Calculated properties

TiRb2TeO6 [R3] by r2SCAN → incompressibility 70 GPa
Ga8SiO14 [Pmc21] by r2SCAN → shear modulus G 51 GPa, Young's modulus (Y) 130 GPa
diplatinum silicide (Pt2Si) [P-62m], (20-21) surface by r2SCAN → surface energy 1.47 J/m^2
Rh3Sm [Pm-3m] by r2SCAN → density ρ 11.42 g/cm3, energy relative to competing phases 146 meV per atom, total DOS at the Fermi energy 0.84 per eV per atom
Pd2Te3 [R-3m] by r2SCAN → shear modulus G 24 GPa, Young's modulus (Y) 62 GPa
RuErAsO [P4/nmm] by r2SCAN → shear modulus G 53 GPa, Young's modulus (Y) 138 GPa
Al2Zn9La3 [Immm] by r2SCAN+rVV10 → incompressibility 75 GPa
PbZr3C(310) surface [Pm-3m] by r2SCAN+rVV10 → surface energy 1.79 J/m^2
magnesium selenate (MgSeO4) [Cmcm] by an optimally tuned hybrid (PBE-based, with a spin-orbit correction) → theoretical lowest direct band gap minus fundamental band gap from the optimally tuned hybrid 0.09 eV
Cd3MgS4 [P-43m] by HSE06 → theoretical band gap 2.67 eV
Cu2LiPSe4 [Pmn21] by r2SCAN+rVV10 → area-weighted mean surface energy from the Wulff construction 0.40 J/m^2, equilibrium crystal shape (ECS) flatness 1.082
ZnMg3Te4 [P-43m] by r2SCAN+rVV10 → heat of formation -0.89 eV/atom
ytterbium dodecaboride (YbB12) [Fm-3m] by r2SCAN → magnetic moment 0.00 Bohr magnetons per atom
Ba3GeO5 [I4/mcm], ion: H, by: interstitial, directions: 3 by r2SCAN (on a learned potential's structures, which DFT didn't relax again where its forces were small, with any size correction from that potential's own relaxations) → activation barrier for interstitial hydrogen migration in three dimensions 1.287 eV
Sr2V3O9 [Cc] by r2SCAN+U+rVV10 → largest atomic magnetic moment 0.71 μB, μ_0M 0.00 T, energy advantage of parallel spin alignment over the best alternative arrangement -4 meV per magnetic atom
BeSnSb2 [I-42d] by HSEsol → theoretical band gap 0.51 eV
Ni7FeTa16O48 [C2/m] by r2SCAN+U → V/N 11.4 Å³/atom
Y4AsSe3 [I4/mmm] by r2SCAN → shear modulus G 44 GPa, Young's modulus (Y) 113 GPa
Bi2WO6 [Pca21] by r2SCAN → magnetic moment 0.00 Bohr magnetons per atom
AlBe4Cu(311) surface [F-43m] by r2SCAN → surface energy 1.74 J/m^2
SnSr4As4 [P-43n] by r2SCAN+rVV10 → (001) surface energy (lowest-energy termination) 0.592 J/m^2
MnScSi2 [Pbam], interstitial nitrogen atom (N_i) by r2SCAN → binding energy E_b of one inserted N atom 0.95 eV, ΔV_rel(N_i) 3.3 Å³, M_tot(host cell + one N atom) − M_tot(host cell) 0.81 μB
PdBa4O6 [R-3c] by r2SCAN → V/N 17.4 Å³/atom
InSbSe [Pm] by r2SCAN+rVV10 → vacuum-level shift from one side of a freestanding layer to the other 0.51 eV